Simulation summary

BN (F-43m), Si on B's site next to a vacancy of N, charge +1, spin 1/2, about Cs symmetry, nucleus: B with 4 N at 1.56 to 1.57 Å, 2.49 Å from the atom with the most spin, mean of 2 alike / PBEsol on HSE06 geometries / isotropic ¹¹B hyperfine coupling constant 7.84 MHz / b(¹¹B) (A∥ = a + 2b) 1.33 MHz / nuclear quadrupole coupling constant of ¹¹B 0.23 MHz / ∫(ρ↑ − ρ↓) dV over the atom's Voronoi cell 0.011 electrons